Calculated properties

a-InGaZnO (In:Ga:Zn = 2:1:3), O atom (neighbours Ga at 1.93 Å (which has 4 O), Zn at 1.97 Å (4 O), Ga at 2.01 Å (5 O), Zn at 2.19 Å (5 O)), defect-free, quenched sample 2 / LAK ΔSCF on r2SCAN geometries (remark: not checked against measurements; a learned potential made the glass) / EB(O 1s) − ⟨EB(O 1s, defect-free film)⟩: 0.47 eV
am-InGaZnO₄, O atom (neighbours Ga at 1.87 Å (which has 4 O), Zn at 1.97 Å (4 O), Zn at 2.04 Å (4 O), Zn at 2.16 Å (3 O); 2.62 Å from the defect) at an O vacancy holding two H (charge 0; as two H on metals; the missing O was bonded to 3 In and 1 Zn; nearest metals In at 1.8 Å, Zn at 2.0 Å, In at 2.2 Å, In at 2.6 Å and Ga at 3.5 Å) / r2SCAN ΔSCF (remark: not checked against measurements; a learned potential made the glass; includes a lasting rearrangement of the glass) / EB(O 1s) − ⟨EB(O 1s, defect-free film)⟩: 0.58 eV
wurtzite zinc(II) oxide, hydrogen in an interstitial position, charge +1, atom: O with 1 H at 0.97 Å and 3 Zn at 2.05 Å, 1.0 Å from the defect / r2SCAN ΔSCF (remark: such values missed their lab check; r2SCAN's shift here is over 25% off that measured for like bonds) / O 1s XPS chemical shift relative to the defect-free host: 2.38 eV / initial-state term of ΔEB(O 1s) (defective minus perfect crystal): 1.69 eV / final-state term of the O 1s CLS (referenced to the defect-free bulk): 0.69 eV
zircon-type hafnium orthosilicate, titanium dopant on a hafnium site, charge 0, atom: O with 1 Si at 1.63 Å, 1 Ti at 2.04 Å and 1 Hf at 2.29 Å, 2.0 Å from the defect / r2SCAN ΔSCF (remark: such values missed their lab check) / O 1s XPS chemical shift relative to the defect-free host: -0.15 eV / initial-state term of ΔEB(O 1s) (defective minus perfect crystal): 0.14 eV / final-state term of the O 1s CLS (referenced to the defect-free bulk): -0.29 eV